Compound; Symmetry; Method; Result
Ir2TaAl; I4/mmm; r²SCAN; "states at Fermi level with spin-orbit coupling 0.18 per eV per atom; cohesive energy with spin-orbit coupling 6.80 eV/atom"
NiIrGe2; P21/m; r²SCAN; states at Fermi level with spin-orbit coupling 0.22 per eV per atom
Ba2Sc2Bi2S; I4/mmm; r2SCAN+rVV10; states at Fermi level with spin-orbit coupling 0.92 per eV per atom
TaNbGaC; P-3m1; r²SCAN; states at Fermi level with spin-orbit coupling 0.41 per eV per atom
Pd4Pt3; C2/m; r²SCAN; states at Fermi level with spin-orbit coupling 1.25 per eV per atom
Pd2Pt3Al3; Immm; r²SCAN; states at Fermi level with spin-orbit coupling 0.34 per eV per atom
Sr2Pt3AgAs4; P-4m2; r²SCAN; states at Fermi level with spin-orbit coupling 0.29 per eV per atom
Sr2InBiN; P4/mmm; r2SCAN+rVV10; states at Fermi level with spin-orbit coupling 0.17 per eV per atom
HfCoSi3; Cmmm; r²SCAN; "states at Fermi level with spin-orbit coupling 0.26 per eV per atom; cohesive energy with spin-orbit coupling 5.47 eV/atom"
TbAgPb; P63mc; r²SCAN; states at Fermi level with spin-orbit coupling 0.12 per eV per atom
TaNi3Se4; P-43m; r²SCAN; states at Fermi level with spin-orbit coupling 0.32 per eV per atom
Ca2AuZn3; Cm; r²SCAN; states at Fermi level with spin-orbit coupling 0.53 per eV per atom
RbCuCrTeSeS; P21/m; r²SCAN; states at Fermi level with spin-orbit coupling 0.26 per eV per atom
HfZr2Ni2Pd2Sb4; Pm; r²SCAN; states at Fermi level with spin-orbit coupling 0.27 per eV per atom
In2Sn5; Immm; r²SCAN; states at Fermi level with spin-orbit coupling 0.48 per eV per atom
CoRu4Ir; Amm2; r²SCAN; "states at Fermi level with spin-orbit coupling 0.85 per eV per atom; cohesive energy with spin-orbit coupling 5.86 eV/atom"